Computed values

compound; symmetry; theory; hole eff. mass (b direction) [mₑ]
Cs3NbF7; Cm; r²SCAN; 43